First-principles data

Hf3TiS8, sheet by DFT-PBE -> E$_{vac}$ − E$_{CBM}$ 5.5 eV
BaSr$_2$Zr$_3$O$_9$ in P4/mmm, #123, fixed BaSr$_2$Ti$_3$O$_9$ cell by DFT-PBEsol -> calculated smallest direct gap 3.293 eV
TiHf$_2$NbO$_8$ in Cmm2, #35 by DFT-PBEsol -> heat of formation -3.2 eV atom⁻¹
ordered AsSbSe$_{0.5}$Te$_{2.5}$, sheet by DFT-PBE -> heat of formation -0.1 eV atom⁻¹
manganese monoarsenide (MnAs) in Pnma, #62, -1.5% (001) biaxial strain, out-of-plane dimension fixed by DFT-PBEsol -> calculated bandgap energy 0.0 eV; vs expt.: unstrained MnAs (P63/mmc): band gap 0 eV (metallic, no gap)
PbSn$_4$Se$_5$ in I4/mmm, #139, +1.6% (001) biaxial strain, out-of-plane dimension fixed by DFT-PBEsol -> calculated bandgap energy 0.0 eV
ordered ZnS$_{0.4}$Se$_{0.2}$Te$_{0.4}$ in I$\bar{4}$m2, #119 by DFT-PBE (remark: without LO-TO splitting) -> highest phonon wavenumber at q = 0 (without LO–TO splitting) 284 cm^-1
Ba$_2$AgAuP$_2$ in P$\bar{6}$m2, #187 by DFT (LDA) (remark: doubtful) -> density of states N(E) averaged over approximately E$_F$ ± 0.2 eV 0.077 states/eV per atom
strontium manganese trioxide (SrMnO$_3$) in Pm$\bar{3}$m, #221 by DFT-PBEsol -> isotropic shear modulus μ (Hill approximation) 115.1 GPa, E$_{Hill}$ 287.3 GPa, largest atomic spin magnetic moment 2.460 μB, Poisson's ratio (Hill) 0.248, isotropic aggregate V$_P$ 7.639 km s⁻¹, speed of sound (shear waves, polycrystal) 4.421 km s⁻¹; vs expt.: ordered moment 2.6 μB (cubic, for Mn, 77 K)
CoNi$_3$Si$_8$ in Cmmm, #65 by DFT-PBE -> atomic volume 13 Å^3/atom
antimony tritelluride (Sb$_2$Te$_3$), sheet by PET-OMat-S (machine-learned potential) -> softest optical mode frequency at q = 0 (negative if unstable) 44.56 cm^-1
B2Al2P3As in Amm2 by DFT-PBEsol -> bulk modulus B$_0$ 110 GPa
ordered In$_{0.5}$Ga$_{0.5}$P$_{0.5}$As$_{0.5}$ in Cm, #8, -2.25% biaxial strain parallel to (001) by PBEsol+D3 -> atomic volume 23 Å^3/atom
TiNbC in P3m1, #156 by DFT (LDA) -> calculated bandgap energy 0.0 eV
NaAuO in Cmme, #67 by DFT-PBEsol -> softest optical mode frequency at q = 0 (negative if unstable) 27.50 cm^-1
MgH2 in Pa-3 by DFT-PBE -> relative energy (rutile phase = 0) 25.41 meV atom⁻¹